Formula; Space group; Case; Method; Remark; Result
B20 CoSi; P213, No. 198; Be substituting for Si, 6.25% Be substitution; PBEsol+DMFT; -; "largest long-lived d-shell local moment in the paramagnetic state 0.166 Bohr magnetons; maximum equal-time d-shell moment 1.298 Bohr magnetons"
Sc3RhGa2; P4/mmm; (110) surface, 7.0 Å film; HSE06; doubtful: it includes the strain energy of another functional's geometry; surface energy per unit area 1.42 J m-2